Simulation summary

Q: What does RPBE//r2SCAN+rVV10 give for a full inhibitor layer of hexamethyldisilazane (bound by SiMe3(NHSiMe3) → Si2C6H18N* + ½ H2) on bare (110) face of tungsten (supercell area 1.48 nm², surface density 2.0 molecules per nm²) (remark: r2SCAN+rVV10 missed its lab check on layers' densities and losses; a molecule has in effect broken; other bonds change too)?
A: The reaction energy of putting back the most weakly held molecule is 1.86 eV.